Simulation summary

Calculations on an m-HfO2 (011) slab in vacuum (P21/c, 7 cation layers) (clean surface) with r²SCAN+rVV10 (remark: not checked against measurements) yield a mean Bader charge of the cations in cation layer 1 from the higher-vacuum-level face of 2.57 e, a mean Bader charge of the cations in cation layer 2 from the higher-vacuum-level face of 2.64 e, a mean Bader charge of the cations in cation layer 3 from the higher-vacuum-level face of 2.66 e, a mean Bader charge of the cations in cation layer 4 from the higher-vacuum-level face of 2.65 e, a mean Bader charge of the cations in cation layer 5 from the higher-vacuum-level face of 2.65 e and a mean Bader charge of the cations in cation layer 6 from the higher-vacuum-level face of 2.64 e.

Calculations on the reaction SiH3* → SiH2* + H* (decomposition of an adsorbed fragment; the group's H moves to a surface Si atom that is three or more bonds from its site, and its Si atom bonds to a surface Si atom that is two bonds from its site) at the two atoms of one dimer (Si-SiH3 and Si-H) on otherwise clean Si(001)-2×1 with an in-plane strain of −3.0% (surface cell area 2.22 nm²) with r²SCAN+rVV10 (remark: not checked against measurements; a state with two lone dangling bonds may have a lower, spin-polarized form) yield a reaction energy of -0.66 eV.

Calculations on the reaction SiMe2(nOct)(NMe2) → C12H28NSi* + H* (by C-H scission; SiMe2(nOct)(NMe2) = (dimethylamino)dimethyl(octyl)silane) on bare W(110) (1.48 nm² cell, gas at 10 Pa) with transition-state theory on rev-vdW-DF2//r²SCAN+rVV10 (remark: this method missed its lab check on sticking probabilities; crowded by its periodic images) yield an Arrhenius activation energy of the reaction from the adsorbed state at 250 °C of 0.21 eV, a log10 of the rate constant from the adsorbed state in s⁻¹ at 250 °C of 10.2, a base-10 logarithm of the reverse rate coefficient in s⁻¹ at 250 °C of 3.2 and a log10 of the reaction probability per surface collision at 250 °C of 0.0.

Calculations on an O atom (bonded to 2 In and 1 Ga; 3.95 Å from the defect) at interstitial H (charge -1; as a hydroxyl; nearest metals Zn at 2.3 Å, Ga at 2.5 Å, Zn at 2.6 Å, In at 2.8 Å and Zn at 2.9 Å) in amorphous oxide with a metal composition of In:Ga:Zn = 4:2:3 with r2SCAN (remark: such values missed their lab check; a learned potential made the glass; it may ionize in a larger cell; metals trap two of the electrons, and in HSE06 such forms are almost never as stable as charge +1; includes a lasting rearrangement of the glass) yield a NQCC C_Q for ¹⁷O of 5.23 MHz and a quadrupolar asymmetry parameter η_Q of 0.65.